Simulation summary

| compound | space group | case | theory | remark | result |
|---|---|---|---|---|---|
| rhombohedral Bi | R-3m | -1% biaxial strain in the (10-10) plane | PET-OMAD-S (machine-learned potential) | - | energy relative to the unstrained structure 1.091 meV atom⁻¹; direction-averaged in-plane stress σip (positive for tension) -0.503 GPa |
| NNbTi | P4/nmm | - | PET-OMat-S (machine-learned potential) | - | cell volume per atom 12.9 Å³/atom |
| Mg2HgZnS4 | R3m | - | EV93 | - | computed electronic band gap 1.67 eV |
| Co₆NbNi₃Ti₂ | R3m | (11-20) in-plane biaxial strain of -1% | PET-OMat-S (machine-learned potential) | - | energy relative to the unstrained structure 2.684 meV atom⁻¹; direction-averaged in-plane stress σip (positive for tension) -3.678 GPa |
| ZnMg2S3 | P3m1 | - | vdW-DF | - | ΔHf -1.52 eV per atom |
| AlN₄ScY₂ | C2/m | uniaxial [010] strain of +2%, laterally clamped | HSE06 hybrid DFT | - | computed minimum direct band gap 2.383 eV |
| Cu₃Ni₄Zn | I4/mmm | (100) in-plane biaxial strain of -1.6% | r2SCAN meta-GGA | doubtful: the average over energy may be far from the value at the Fermi level itself, and can even change the other way | mean density of states in a window of roughly ±0.2 eV centred on EF 1.111 states/eV per atom |
| N₇Ti₅VZr | R3m | - | r2SCAN meta-GGA | - | ΔHf -1.80 eV per atom |